DFT results

Task: estimate the r2SCAN+rVV10 result for O-deficient monoclinic Hf0.5Zr0.5O2 (P21/c) with 1.56% of O sites vacant and uncompensated (epitaxially strained to the (001) plane of the polar phase at 0% biaxial strain, in its own lowest-energy orientation, single Hf16Zr16O63 SQS) (remark: not checked against measurements).
Answer: average low-frequency dielectric constant at constant strain 18.6, static permittivity normal to the film at fixed strain, with its long axis along the film's normal and its twofold axis in the film's plane 15.4, mean optical dielectric constant 4.94, smallest principal component of the clamped static dielectric tensor 15.0, intermediate principal static dielectric constant at constant strain 19.8 and ε_max^S (static, largest principal value) 20.8